Formula, System, Theory, Remark, Result
Si dangling bond back-bonded to three O atoms near the interface of SiO2 on Si0.75Ge0.25(110) strained to Si, "4.3 Å into the amorphous SiO2 from interface 2, Fermi level at the VBM of Si0.75Ge0.25, against H2 molecules", r2SCAN, one site in one model; a lower electronic state wasn't relaxed; not checked against measurements, formation energy from the H-passivated site (charge -1) 3.27 eV
Al3≡N• dangling bond near the Al2O3/Al0.25Ga0.75N(0001) interface, "1.3 Å inside Al0.25Ga0.75N from interface 2 between its (000-1) N face and Al2O3, Fermi level at the Al0.25Ga0.75N valence band maximum, H2 molecule as reference", r2SCAN, one site in one model; not checked against measurements, formation energy from the H-passivated site (charge +1) 2.28 eV; formation energy from the H-passivated site (charge 0) 2.44 eV; formation energy from the H-passivated site (charge -1) 3.43 eV
structural model 2 of the Si(110)/SiO2 interface, "Si dangling bond (backed by three Si, a centre of the Pb family) near the interface, d = 2.2 Å into Si from interface 2, εF at EV of Si, vs. H2 molecules", HSE06, one site in one model; not checked against measurements, formation energy from the H-passivated site (charge +1) 0.94 eV; formation energy from the H-passivated site (charge 0) 1.16 eV; formation energy from the H-passivated site (charge -1) 1.99 eV
Ge•(Si₂Ge) dangling bond near the relaxed Si0.5Ge0.5(001)/SiO2 boundary, "0.5 Å into the Si0.5Ge0.5 from interface 2, Fermi level at the VBM of Si0.5Ge0.5, against H2 molecules", HSE06, one site in one model; not checked against measurements, formation energy from the H-passivated site (charge +1) 1.50 eV; formation energy from the H-passivated site (charge 0) 1.02 eV; formation energy from the H-passivated site (charge -1) 1.16 eV
Si dangling bond back-bonded to two N and one O near the Si4O5N2/Si(001) interface, "d = 1.9 Å into a-Si4O5N2 from interface 1, EF − EV(Si) = 0, H2-molecule chemical potential", HSE06, one site in one model; not checked against measurements, formation energy from the H-passivated site (charge +1) 0.69 eV; formation energy from the H-passivated site (charge 0) 1.82 eV; formation energy from the H-passivated site (charge -1) 3.42 eV
near-interface Si dangling bond with three C back-bonds at nitrided SiO2 on polar-face 4H-SiC, "0.7 Å into the 4H-SiC from interface 1, the Si face, (0001), of 4H-SiC against nitrided SiO2, Fermi level at the VBM of 4H-SiC, against H2 molecules", r2SCAN, one site in one model; not checked against measurements, formation energy from the H-passivated site (charge +1) 0.49 eV; formation energy from the H-passivated site (charge 0) 1.55 eV; formation energy from the H-passivated site (charge -1) 3.99 eV
an O dangling bond (backed by three Hf) near the interface of amorphous HfO2 on monolayer WS2, "1.5 Å into the amorphous HfO2 from interface 2, Fermi level at the VBM of monolayer WS2, against H2 molecules", HSE06+D3(BJ), one site in one model; not checked against measurements, formation energy from the H-passivated site (charge 0) 2.73 eV; formation energy from the H-passivated site (charge -1) 2.66 eV
an N dangling bond (backed by two Ga and one Al) near the interface of Si3N4 on the polar faces of Al0.25Ga0.75N, "1.0 Å into the Al0.25Ga0.75N from interface 2, the N face, (000-1), of Al0.25Ga0.75N against Si3N4, Fermi level at the VBM of Al0.25Ga0.75N, against H2 molecules", HISS, one site in one model; the defect moves or rebonds away from this site; not checked against measurements, formation energy from the H-passivated site (charge +1) -0.25 eV; formation energy from the H-passivated site (charge -1) 3.63 eV
"near-interface Si dangling bond (back bonds: 2 Si, 1 O) in Al2O3 on Si(001)", "0.6 Å into the Si from interface 1, the upper (001) face of Si against Al2O3, Fermi level at the VBM of Si, against H2 molecules", HSE06, one site in one model; not checked against measurements, formation energy from the H-passivated site (charge +1) 0.58 eV; formation energy from the H-passivated site (charge 0) 1.16 eV; formation energy from the H-passivated site (charge -1) 2.11 eV
O dangling bond (backed by three Hf) near the interface of amorphous HfO2 on monolayer MoS2, "1.5 Å into the amorphous HfO2 from interface 2, Fermi level at the VBM of monolayer MoS2, against H2 molecules", HISS, one site in one model; the defect moves or rebonds away from this site; not checked against measurements, formation energy from the H-passivated site (charge +1) 1.92 eV
silicon dangling bond back-bonded to three carbon atoms near the interface of Al2O3 with the (0001) face of 4H-SiC, "0.9 Å into the 4H-SiC from interface 1, the Si face, (0001), of 4H-SiC against Al2O3, Fermi level at the VBM of 4H-SiC, against H2 molecules", HSE06, one site in one model; not checked against measurements, formation energy from the H-passivated site (charge +1) -0.18 eV; formation energy from the H-passivated site (charge 0) 1.47 eV; formation energy from the H-passivated site (charge -1) 3.99 eV
Ga3≡N• dangling bond near the HfO2/GaN(0001) interface, "1.3 Å inside GaN from interface 2 between its (000-1) N face and HfO2, Fermi level at the GaN valence band maximum, H2 molecule as reference", r2SCAN, one site in one model; the defect moves or rebonds away from this site; not checked against measurements, formation energy from the H-passivated site (charge +1) 1.47 eV